Simulation summary

Crystal	Space group	Theory	Remark	Energy per atom referenced to the P42/mnm atomic arrangement [meV atom⁻¹]
Ta$_{2}$MgO$_{6}$	No. 65	DFT-r2SCAN	doubtful: it includes the strain energy of another functional's geometry	52.77
Nb$_{2}$MgO$_{6}$	No. 113	SevenNet-0 (machine-learned potential)	-	3.262